Calculated properties

formula & symmetry & case & functional & remark & result \\
\hline
tetragonal Ga6 Mg1 Zr1 & P4/mmm & $\mathrm{Mg_{Ga}}^{×}$ (site 1 of 2), 32-atom host supercell, chemical potentials taken from the elemental phases & DFT-HSE06 & doubtful: it includes the strain energy of another functional's geometry & formation energy E$_{f}$ 0.07 eV \\
tetragonal Cu1 In4 Mg1 & I4/mcm & $\mathrm{Au_{Cu}}$, site fraction 1/4 & DFT-r2SCAN & - & electronic DOS in a window of about ±0.4 eV centered on the Fermi energy 0.278 states/eV per atom \\
UAs & Pm-3m & (110) surface, 12.2 Å film & DFT-PBEsol & doubtful: the result may have an error that comes from the set-up or the analysis & largest single-site spin moment (m$_{max}$) 2.242 Bohr magnetons \\
tetragonal Ca1 S4 Sr3 & P4/mmm & - & MACE-MPA-0 (machine-learned potential) & - & minimum optical phonon frequency ω$_{min}$ at the Γ point (imaginary modes negative) 61.71 cm^-1 \\
tetragonal N8 Ti1 Zr7 & P4/mmm & $\mathrm{V_{Zr}}^{×}$ (site 1 of 3), supercell of 32 atoms & DFT-PBEsol & - & electronic DOS in a window of about ±0.4 eV centered on the Fermi energy 0.343 states/eV per atom \\
orthorhombic Ca5 Mg1 Zn2 & Fmmm & $\mathrm{Zn_{Mg}}^{×}$, supercell of 32 atoms & rev-vdW-DF2 & - & electronic DOS in a window of about ±0.4 eV centered on the Fermi energy 0.976 states/eV per atom \\
Se3 Te1 Zr2 & - & $\mathrm{V_{Zr}}^{×}$ (next to 5 Se and 1 Te) in a sheet, 24-atom host supercell, chemical potentials taken from the elemental phases & DFT-PBEsol & - & formation energy E$_{f}$ 5.43 eV \\
trigonal Mo1 Se1 Te3 Zr1 & P3m1 & $\mathrm{Zr_{Mo}}^{×}$, 24-atom host supercell, chemical potentials taken from the elemental phases & r2SCAN+SOC & doubtful: it includes the strain energy of another functional's geometry & formation energy E$_{f}$ -1.28 eV \\
monoclinic Ag2 Au6 In1 & C2/m & - & SevenNet-l3i5 (machine-learned potential) & - & V/N 18.5 Å³/atom \\
tetragonal Al1 Fe1 Ga1 (110) surface & I4mm & film 10.7 angstroms in thickness & DFT-r2SCAN & - & work function Φ 4.45 eV \\
monoclinic Al2 Cs2 P2 S1 & C2/m & $\mathrm{P_{S}}^{×}$, supercell of 35 atoms & AM05 & - & total spin magnetic moment of the cell 1 Bohr magnetons; largest single-site spin moment (m$_{max}$) 0.596 Bohr magnetons \\
tetragonal Al1 Ba2 Ga2 In5 & P-4m2 & - & WC & - & electronic DOS in a window of about ±0.4 eV centered on the Fermi energy 0.313 states/eV per atom \\
cubic Co5 Se8 (001) surface & F-43m & film 4.8 angstroms in thickness & r2SCAN+rVV10 & - & surface formation energy 0.58 J m-2 \\
Ru2RhAl3 & P4/mmm & (110) surface, 4.2 Å film & PET-OMat-S (machine-learned potential) & - & surface formation energy 2.16 J m-2 \\
S2 Se2 Ta1 W1 & - & $\mathrm{Sb_{Se}}$ (next to 1 Ta and 2 W) in a sheet, site fraction 1/12 & rMS-RPBEl & - & electronic DOS in a window of about ±0.4 eV centered on the Fermi energy 0.419 states/eV per atom \\
TiHfCN & P4/mmm & (110) surface, 6.6 Å film & BLYP & - & electronic DOS in a window of about ±0.2 eV centered on the Fermi energy 0.316 states/eV per atom \\